First-principles data

Task: estimate the M11 result for Si substituting for Al (next to 4 As) in In2AlPAs2 (P1) (1 in 4).
Answer: computed electronic gap between occupied and empty levels 0.000 eV

Task: estimate the r²SCAN result for a (110)-oriented CoNiZn₂ surface (Fm3̄m, No. 225) (8.0-Å-thick slab) (remark: doubtful).
Answer: work function φ 4.56 eV

Q: What does r2SCAN+rVV10 give for a (101̄1)-oriented InCrO₃ surface (R3̄, No. 148) (8.6-Å-thick slab)?
A: The E_vac − E_CBM is 4.55 eV.

Q: What does MACE-MPA-0 (machine-learned potential) give for TaTi₂SiC₄ (P3m1, No. 156)?
A: The Voigt–Reuss–Hill shear modulus is 59.62 GPa, the E_VRH is 159.7 GPa, the elastic tensor component C11 is 254.8 GPa, the elastic tensor component C12 is 123.7 GPa, the elastic tensor component C13 is 115.4 GPa and the elastic tensor component C33 is 267.2 GPa.

Task: estimate the HISS+SOC result for Mo substituting for Cr in TaCr2 (Fd-3m) (1 in 16).
Answer: near-Fermi-level density of states (DOS, window half-width ≈ 0.4 eV) 0.531 states/eV per atom

Task: estimate the TM result for a (100)-oriented ScZrTaO₆ surface (P4₂nm, No. 102) (9.6-Å-thick slab) (remark: doubtful: it includes the strain energy of another functional's geometry).
Answer: surface energy 1.34 J/m2

Q: What does GGA-PBEsol give for the (001) surface of A15 Fe (Pm-3n) (5.0 Å film)?
A: The work function φ is 4.10 eV.
In experiments on Fe (Im-3m), the work function is 4.4 eV ((001) face, approximate value).

Task: estimate the HSE12s+SOC result for a (110)-oriented Li₂CaGe surface (Fm3̄m, No. 225) (6.9-Å-thick slab) (remark: doubtful: it includes the strain energy of another functional's geometry).
Answer: surface energy 0.82 J/m2

Task: estimate the PBEsol+DMFT result for a (100) film of KMnF3 (about 9 Å thick, with Br for the outermost F).
Answer: largest local d moment surviving at long times in the paramagnet 4.913 μ_B and instantaneous d-shell moment (maximum over sites) 4.921 μ_B

Q: What does GGA-PBEsol give for a (100)-oriented Ti₂Al₅ surface (C2/m, No. 12) (11.3-Å-thick slab)?
A: The near-Fermi-level density of states (DOS, window half-width ≈ 0.2 eV) is 0.783 states/eV per atom.

Q: What does GGA-PBEsol give for neutral antisite Te on the In sublattice (Te(In)) (next to 6 Te) in In₂HgTe₂ (P1̄, No. 2) (30-atom cell, chemical potentials of the pure elements)?
A: The formation enthalpy is 1.00 eV.

Q: What does PET-OMat-S (machine-learned potential) give for a (001)-oriented La₂NiAgZn surface (P2₁/m, No. 11) (20.7-Å-thick slab)?
A: The surface energy is 0.60 J/m2.

Task: estimate the r²SCAN result for TaNb3P4 (Cm).
Answer: ΔE_f -1.08 eV atom⁻¹

Task: estimate the r²SCAN result for a (110)-oriented NiAl₅ surface (P4/mmm, No. 123) (9.9-Å-thick slab).
Answer: average distance from each atom to its closest neighbor 2.610 angstrom, slab thickness between the outermost nuclei 8.082 angstrom and min. internuclear distance 2.366 angstrom

Task: estimate the r2SCAN+D3(BJ) result for Al₂Sn₄O₁₁ (P1̄, No. 2).
Answer: computed band gap E_g 2.31 eV

Task: estimate the HSE result for Sc5Ag4Al (P4/mmm) (remark: doubtful: it includes the strain energy of another functional's geometry).
Answer: ΔE_f -0.33 eV atom⁻¹

Q: What does HSE give for AuCoF₆ (P1̄, No. 2)?
A: The maximum local spin moment is 3.245 μ_B.

Q: What does GGA-PBEsol give for ScZr₈ (I4/mmm, No. 139)?
A: The cell volume per atom is 22.3 Å^3/atom.

Q: What does HISS give for a (112̄0)-oriented InZnVF₆ surface (P312, No. 149) (8.0-Å-thick slab)?
A: The computed band gap E_g is 4.11 eV.

Task: estimate the PET-MAD-S 1.6+D3(BJ) (machine-learned potential) result for a neutral S vacancy in Sn2SSe3 (Pmn21) (24-atom cell, from the pure elements).
Answer: formation enthalpy 1.88 eV

Q: What does SCAN+rVV10 give for the (11-20) surface of BaPd2Au (R-3m) (6.9 Å film)?
A: The computed band gap E_g is 0.00 eV.

Task: estimate the rev-vdW-DF2 result for a nanosheet of Mg₂CoBr₆ (P3̄1m, No. 162) (layer number N = 1).
Answer: m_h* (harmonic average over directions) 3.112 m_e and maximum local spin moment 2.434 μ_B

Task: estimate the AM05 result for Rh substituting for Sn in L12 Pd3Sn (Pm-3m) (1 in 8) (remark: doubtful: it includes the strain energy of another functional's geometry).
Answer: substitutional energy 3.12 eV

Task: estimate the GGA-PBEsol result for In substituting for Ir in L12 TaIr3 (Pm-3m) (1 in 24).
Answer: substitutional energy 1.87 eV

Task: estimate the MVS result for a (101)-oriented film of Au₂SiTe₄ (approximately 10 Å thick, indexed in the ordered unit cell, with Se on the outermost Te sites).
Answer: work function φ 5.49 eV

Q: What does BEEF-vdW give for a (101̄0)-oriented Hf₃AuCu₂Zn₃ surface (P6̄2m, No. 189) (6.0-Å-thick slab) (remark: doubtful: it includes the strain energy of another functional's geometry)?
A: The surface energy is 2.08 J/m2.

Q: What does r2SCAN+D3(BJ) give for Ti₆Sn₂O (Fm3̄m, No. 225)?
A: The near-Fermi-level density of states (DOS, window half-width ≈ 0.2 eV) is 1.206 states/eV per atom.

Q: What does r²SCAN give for a Cu-for-Zn substitution (Cu(Zn)) in Ti₃ZnN (Cmcm, No. 63) (x_Cu = 16.7%)?
A: The near-Fermi-level density of states (DOS, window half-width ≈ 0.4 eV) is 0.663 states/eV per atom.

Task: estimate the GGA-PBEsol result for a (101)-oriented film of Ca₄PtAu (thickness ≈ 12 Å, indexed as {111} in the underlying cubic cell, Sr substituted for the outermost Ca).
Answer: near-Fermi-level density of states (DOS, window half-width ≈ 0.2 eV) 0.327 states/eV per atom

Task: estimate the r²SCAN result for Hg substituting for Zn in Mg3Pt3Zn2 (P63/mcm) (1 in 8).
Answer: cell length a 7.729 angstrom, lattice constant c 5.158 angstrom, mean distance between the dopant and its 8 nearest neighbours 2.776 angstrom and relative change in volume per atom 1.821 %

Task: estimate the r2SCAN+SOC result for a (110)-oriented Ti₃Ru surface (P4/mmm, No. 123) (6.4-Å-thick slab).
Answer: surface energy 2.11 J/m2

Q: What does GGA-PBEsol give for TlInAl2Po4 (I422) (remark: doubtful: the cell and its end members may not have kept one structure)?
A: The alloy formation enthalpy from the I4/mcm parent compounds TlAlPo₂ and InAlPo₂ is 1.141 meV atom⁻¹.